DFT results

Ca1 O4 Sr1 (space group I422), uniaxial strain ∥ [001]: +3% by GW (G0W0@PBEsol) -> computed lowest direct band-gap energy E_dir 5.092 eV
Cd1 K4 P2 (space group R-3m), uniaxial strain ∥ [11-20]: -1.6% by DFT-r2SCAN (remark: doubtful) -> reciprocal of the direction-averaged inverse hole effective mass 2.389 m_0